Calculated properties

aqueous cleavage of the Sn-O bond of Sn(OH)3-OIn(OH)2(H2O) (a cluster model of an oxide of In, Ga, Zn or Sn, such as IGZO or ITO) by HF, extra explicit waters: 3, etchant: 1 M, path: new group binds to the metal first; B3LYP-D4/C-PCM (remark: this method missed its lab check; the metal has fewer neighbors than in many solids, so may react far more easily than its film; the metal may hold too few waters; ωB97M-V's barriers on metals are below measured ones; forms with a further bridge, which can be much lower, were left out); Gibbs free energy increase at 25 °C between the two points that define the ωB97M-V barrier: 50.0 kJ mol⁻¹
Sn–O bond cleavage in Sn(OH)3-OSn(OH)3 (a cluster model of SnO2) by HF together with H3O⁺ in aqueous solution, 1 M pre-complexed etchant, +3 explicit H2O, new metal-ligand bond forms first; B3LYP-D4/C-PCM (remark: this method missed its lab check; the metal has fewer neighbors than in many solids, so may react far more easily than its film; the metal may hold too few waters; ωB97M-V's barriers on metals are below measured ones; forms with a further bridge, which can be much lower, were left out); Gibbs free energy increase at 25 °C between the two points that define the ωB97M-V barrier: 47.6 kJ mol⁻¹
aqueous cleavage of the Si-O bond of Si(OH)-O at a corner of the cage Si4O6, whose other corners bear H (a cluster model of SiO2) by OH⁻, associative attack at 1 molar etchant, with 3 more water molecules included explicitly; B3LYP-D4/C-PCM (remark: this method missed its lab check); Gibbs free energy increase at 25 °C between the two points that define the ωB97M-V barrier: 69.4 kJ mol⁻¹
the aqueous cleavage of the Ge-Te bond of GeH2(OH)-TeGeH3 (a cluster model of GeTe) by HF, 3 further explicit waters, etchant at 1 mol/L, associative path; B3LYP-D4/C-PCM (remark: this method missed its lab check); Gibbs free energy increase at 25 °C between the two points that define the ωB97M-V barrier: 76.2 kJ mol⁻¹
aqueous cleavage of the Si-O bond of C6H18O3Si3 (SMILES C[Si]1(C)O[Si](C)(C)[O:2][Si:1](C)(C)O1, between its mapped atoms) by OH⁻, associative attack at 1 molar etchant, with 3 more water molecules included explicitly; B3LYP-D4/C-PCM (remark: this method missed its lab check); Gibbs free energy increase at 25 °C between the two points that define the ωB97M-V barrier: 75.2 kJ mol⁻¹
breaking of the Si–O bond by aqueous H3PO4 in a Si(NHSiH3)(OSiH3)(OH)-OSiH3 cluster representing silicon oxynitride, associative attack at 1 molar etchant, with 3 more water molecules included explicitly; B3LYP-D4/C-PCM (remark: this method missed its lab check); Gibbs free energy increase at 25 °C between the two points that define the ωB97M-V barrier: 54.4 kJ mol⁻¹
H3O⁺-assisted cleavage of the Si–N bond of Si(NHSiH3)2F-NHSiH3 (a Si3N4 model cluster) by HF in water, 1 M pre-complexed etchant, +3 explicit H2O, associative route; B3LYP-D4/C-PCM (remark: this method missed its lab check; ωB97M-V's Si-N barriers are far below those from measured etch rates); Gibbs free energy increase at 25 °C between the two points that define the ωB97M-V barrier: 37.4 kJ mol⁻¹
breaking of the Si–C bond in Si(OH)3-CH2SiH3 (model cluster for SiC or SiCO) by aqueous HF, no further explicit waters, etchant at 1 mol/L, associative path; B3LYP-D4/C-PCM (remark: this method missed its lab check); Gibbs free energy increase at 25 °C between the two points that define the ωB97M-V barrier: 179.2 kJ mol⁻¹
the aqueous cleavage of the Ge-O bond of GeH3-OH by F⁻, 3 further explicit waters, etchant at 1 mol/L, associative path; B3LYP-D4/C-PCM (remark: this method missed its lab check; rough, as its top isn't a saddle); Gibbs free energy increase at 25 °C between the two points that define the ωB97M-V barrier: 83.6 kJ mol⁻¹
the aqueous oxidation of the Si-Si bond of SiH(OH)-SiH2 in the ring SiH(OH)(SiH2)4 (a cluster model of amorphous silicon) by HO2⁻, 3 further explicit waters, etchant at 1 mol/L, multistep oxidation; B3LYP-D4/C-PCM (remark: this method missed its lab check); Gibbs free energy increase at 25 °C between the two points that define the ωB97M-V barrier: 42.0 kJ mol⁻¹
Si(OSiH3)3-H + OH⁻ (Si-H cleavage in water, Si native oxide cluster model), associative attack at 1 molar etchant, with 3 more water molecules included explicitly; B3LYP-D4/C-PCM (remark: this method missed its lab check); Gibbs free energy increase at 25 °C between the two points that define the ωB97M-V barrier: 74.9 kJ mol⁻¹
breaking of the Ge-Si bond in a cluster model of SiGe, Ge(SiH3)(OH)2-SiH3, on reaction with HF2⁻ in the aqueous phase, 1 further explicit water, etchant at 1 mol/L, associative path; B3LYP-D4/C-PCM (remark: this method missed its lab check; rough, as its top isn't a saddle; with so few waters the separated reactants lie too high, so the etchant seems too reactive; ωB97M-V's barriers for Ge and SiGe are far above those from measured etch rates); Gibbs free energy increase at 25 °C between the two points that define the ωB97M-V barrier: 150.2 kJ mol⁻¹